Crystal; Symmetry; Case; Method; Remark; Result
BeP2; P21/c; carriers: holes; HSE; -; "m_h* in the lightest direction (HSE06) 0.22 m_e; HSE06-calculated hole mass m_h along the highest-mass direction 4.00 m_e; assured valence-band density of states effective mass at the HSE06 level 1.24 m_e; hole Fermi surface complexity factor (HSE06) 4.3; assured HSE06 complexity factor for holes 4.3; minimum vertical separation between the two highest valence bands near the VBM (HSE06) 0.00 eV"
MoWSe4; P-6m2; carriers: holes; HSE; -; "m_h* in the lightest direction (HSE06) 0.67 m_e; HSE06-calculated hole mass m_h along the highest-mass direction 1.02 m_e; assured valence-band density of states effective mass at the HSE06 level 0.76 m_e; hole Fermi surface complexity factor (HSE06) 1.0; assured HSE06 complexity factor for holes 1.0; minimum vertical separation between the two highest valence bands near the VBM (HSE06) 0.36 eV"
InS; P31m; carriers: holes; HSE; -; "m_h* in the lightest direction (HSE06) 0.61 m_e; HSE06-calculated hole mass m_h along the highest-mass direction 1.73 m_e; assured valence-band density of states effective mass at the HSE06 level 2.89 m_e; hole Fermi surface complexity factor (HSE06) 4.6; assured HSE06 complexity factor for holes 3.8; minimum vertical separation between the two highest valence bands near the VBM (HSE06) 0.52 eV"
HgAg3PO4; P1; carriers: holes; HSE; -; "m_h* in the lightest direction (HSE06) 0.66 m_e; HSE06-calculated hole mass m_h along the highest-mass direction 18.97 m_e; assured valence-band density of states effective mass at the HSE06 level 2.45 m_e; hole Fermi surface complexity factor (HSE06) 3.5; assured HSE06 complexity factor for holes 2.6; minimum vertical separation between the two highest valence bands near the VBM (HSE06) 0.85 eV"
WVNbZrO10; P2; carriers: holes; HSE; -; "m_h* in the lightest direction (HSE06) 0.30 m_e; assured valence-band density of states effective mass at the HSE06 level 2.27 m_e; hole Fermi surface complexity factor (HSE06) 11.4; assured HSE06 complexity factor for holes 4.7; minimum vertical separation between the two highest valence bands near the VBM (HSE06) 0.27 eV"
C29H4; P-1; carriers: holes; HSE; -; "m_h* in the lightest direction (HSE06) 0.06 m_e; HSE06-calculated hole mass m_h along the highest-mass direction 33.72 m_e; hole density-of-states effective mass (HSE06) 0.52 m_e; assured valence-band density of states effective mass at the HSE06 level 0.52 m_e; hole Fermi surface complexity factor (HSE06) 5.8; assured HSE06 complexity factor for holes 5.8"
FeTl3S4; C2; carriers: holes; HSE; without spin-orbit coupling; "m_h* in the lightest direction (HSE06) 0.70 m_e; HSE06-calculated hole mass m_h along the highest-mass direction 4.43 m_e; assured valence-band density of states effective mass at the HSE06 level 1.91 m_e; hole Fermi surface complexity factor (HSE06) 2.7; assured HSE06 complexity factor for holes 2.7; minimum vertical separation between the two highest valence bands near the VBM (HSE06) 0.31 eV"
LiRhO2; I41/amd; carriers: holes; HSE; -; "m_h* in the lightest direction (HSE06) 1.41 m_e; assured valence-band density of states effective mass at the HSE06 level 4.50 m_e; hole Fermi surface complexity factor (HSE06) 3.9; assured HSE06 complexity factor for holes 3.7; minimum vertical separation between the two highest valence bands near the VBM (HSE06) 0.00 eV"
Mg7K7H8F13; P-4m2; carriers: holes; HSE; -; "m_h* in the lightest direction (HSE06) 0.81 m_e; assured valence-band density of states effective mass at the HSE06 level 1.14 m_e; hole Fermi surface complexity factor (HSE06) 0.9; assured HSE06 complexity factor for holes 0.9; minimum vertical separation between the two highest valence bands near the VBM (HSE06) 1.66 eV"